Computed values

Q: What does PBEsol give for SnGe12C3 in Pm?
A: The near-Fermi-level density of states (DOS, window half-width ≈ 0.4 eV) is 0.167 states/eV per atom.

Q: What does BLYP give for Sc4PSeS2 in Imma (Imma ordering, 62% unlike pairs)?
A: The near-Fermi-level density of states (DOS, window half-width ≈ 0.4 eV) is 0.500 states/eV per atom.

Task: estimate the PBEsol result for Co2N (dicobalt nitride) in Pbcn.
Answer: near-Fermi-level density of states (DOS, window half-width ≈ 0.4 eV) 0.992 states/eV per atom

Q: What does PBEsol give for Ag3BiSe4 in Fmm2?
A: The near-Fermi-level density of states (DOS, window half-width ≈ 0.4 eV) is 0.581 states/eV per atom.

Task: estimate the r2SCAN+rVV10 result for CoNiZrSi2 in F222.
Answer: near-Fermi-level density of states (DOS, window half-width ≈ 0.4 eV) 0.623 states/eV per atom

Q: What does r2SCAN give for CrNi2In in Pm-3m (in the CrNi2Al lattice)?
A: The near-Fermi-level density of states (DOS, window half-width ≈ 0.4 eV) is 0.634 states/eV per atom, the near-EF spin polarization is 4.42 % and the maximum site-projected spin moment is 2.568 Bohr magnetons.

Task: estimate the r2SCAN+D3(BJ) result for Sn4S5Te3 in P3m1.
Answer: near-Fermi-level density of states (DOS, window half-width ≈ 0.4 eV) 0.242 states/eV per atom

Q: What does PBEsol+SOC give for NpSi in P21/m (+4.5% equibiaxial strain in (100))?
A: The near-Fermi-level density of states (DOS, window half-width ≈ 0.4 eV) is 2.189 states/eV per atom, the maximum site-projected spin moment is 3.029 Bohr magnetons and the largest single-atom μ_orb (magnitude) is 1.889 Bohr magnetons.

Q: What does HSE06 give for Co3AuIn5Sn3 in Cm?
A: The near-Fermi-level density of states (DOS, window half-width ≈ 0.4 eV) is 0.431 states/eV per atom.

Task: estimate the AM05 result for Sr4MgZn3Ge4 in Imm2.
Answer: near-Fermi-level density of states (DOS, window half-width ≈ 0.4 eV) 0.208 states/eV per atom

Task: estimate the LDA result for La2Co2PbGe3Si2 in C2.
Answer: near-Fermi-level density of states (DOS, window half-width ≈ 0.4 eV) 0.391 states/eV per atom

Task: estimate the rev-vdW-DF2 result for TaSn3S2Se6 in P2/m.
Answer: near-Fermi-level density of states (DOS, window half-width ≈ 0.4 eV) 0.255 states/eV per atom